Calculated properties

We ran r2SCAN+U shifted to the HSE06 gap on ZnCrAs2O7 (P21/c) and found that its refractive index at 589 nm nearly normal to the bc plane is 1.86, its RI at 589 nm (6° from the c axis) is 1.87 and its refractive index nb at 589 nm is 1.90.
We ran r2SCAN+rVV10 shifted to the HSE06 gap on Cs3Au3Bi2 (R-3m) and found that its refractive index for 589 nm light polarised normal to the c axis is 4.15 and its nc(589 nm) is 4.37.
We ran r2SCAN+rVV10 shifted to the HSE06 gap on Cs2ReCl4F2 (C2/m) and found that its principal refractive index at 589 nm (50° from a) is 1.68, its RI at 589 nm (40° from the c axis) is 1.84 and its refractive index at 589 nm in a direction 9° from the b axis is 1.84.
We ran r2SCAN shifted to the HSE06 gap + SOC on Rb2YBiS4 (P2/m) and found that its principal refractive index at 589 nm (axis nearly normal to the ab plane) is 2.53, its refractive index nb at 589 nm is 2.85 and its principal refractive index at 589 nm (5° from a) is 2.85.
We ran r2SCAN shifted to the HSE06 gap on SrGeOSe2 (P212121) and found that its refractive index n along [100] at λ = 589 nm is 2.15, its refractive index nb at 589 nm is 2.35 and its nc(589 nm) is 2.29.
We ran r2SCAN+rVV10 shifted to the HSE06 gap on HoYSe2Br2 (Pmm2) and found that its refractive index n along [100] at λ = 589 nm is 2.32, its refractive index nb at 589 nm is 2.46 and its nc(589 nm) is 2.21.
When VPS4 (P-1) is calculated with r2SCAN+rVV10 shifted to the HSE06 gap, the RI at 589 nm (14° from the c axis) is 2.44, the refractive index at 589 nm in a direction 5° from the b axis is 2.72 and the refractive index at 589 nm nearly normal to the bc plane is 2.93.
When Ra2FeNpO6 (I4/mmm) is calculated with r2SCAN+U shifted to the HSE06 gap, the refractive index for 589 nm light polarised normal to the c axis is 2.40 and the nc(589 nm) is 2.31.
We ran r2SCAN shifted to the HSE06 gap + SOC on Cs3Ca2At2Br5 (I4/mmm) and found that its refractive index for 589 nm light polarised normal to the c axis is 1.85 and its nc(589 nm) is 1.89.
When scheelite lithium yttrium fluoride is calculated with r2SCAN shifted to the HSE06 gap, the refractive index for 589 nm light polarised normal to the c axis is 1.48 and the nc(589 nm) is 1.50. Measurements on it find a refractive index of 1.448 (tetragonal, single crystal, at 1053 nm, in the basal plane) and a refractive index of 1.477 (tetragonal, single crystal, at 1060 nm, along c).
We ran r2SCAN+rVV10 shifted to the HSE06 gap on K2GeSe3 (C2/m) and found that its refractive index nb at 589 nm is 2.19, its principal refractive index at 589 nm (50° from a) is 2.26 and its RI at 589 nm (16° from the c axis) is 2.29.
We ran r2SCAN+U shifted to the HSE06 gap on Sr5FeTi4O15 (C2/m) and found that its refractive index at 589 nm in a direction 31° from the b axis is 2.45, its RI at 589 nm (46° from the c axis) is 2.45 and its principal refractive index at 589 nm (21° from a) is 2.74.